Calculated properties

r²SCAN run on Nb2Cr2C3(31-1) surface (C2/m), top layer Cr, then Nb2C3 finished: isotropic surface stress f (tensile positive) = 2.2 N/m
r²SCAN run on Tm2Au2In (P4/mbm), (110) surface, ending in half a plane of In over Tm finished: isotropic surface stress f (tensile positive) = 0.6 N/m
r²SCAN run on IrAl4Ge(101) surface (I41/amd), top layer a half-occupied layer of Al, then Ge finished: isotropic surface stress f (tensile positive) = 1.4 N/m
r²SCAN run on CaPtGe2 (Cmcm), (001) surface, ending in half a plane of CaGe2 over Ge finished: isotropic surface stress f (tensile positive) = 0.6 N/m
r2SCAN+rVV10 run on In2Te(010) surface (Cmcm), top layer Te, then In finished: isotropic surface stress f (tensile positive) = 0.7 N/m
r²SCAN run on platinum pernitride(100) surface (Pa-3), top layer N, then Pt finished: isotropic surface stress f (tensile positive) = 0.5 N/m
r²SCAN run on Sc4CSb2(103) surface (I4/mmm), top layer a half-occupied layer of Sc, then Sc and Sb finished: isotropic surface stress f (tensile positive) = 0.1 N/m
r²SCAN run on HoCd2(10-11) surface (P6/mmm), top layer Cd, then Ho finished: isotropic surface stress f (tensile positive) = 0.6 N/m